{"compound": "hydroxylated m-ZrO2(-111) (4.5 bridging OH/nm²) after adsorption of 3.0 HCl/nm²", "system": "1.33 nm² supercell", "method": "r²SCAN+rVV10", "remark": "a rebuilt layer, which a real surface needn't reach; from a provisional projection", "mean ICOHP of the intact back bonds to Zr before the modification (surface O bonded to 1 H of the added atoms) [eV]": -3.90, "mean ICOHP of the intact back bonds to Zr after the modification (surface O bonded to 1 H of the added atoms) [eV]": -2.86}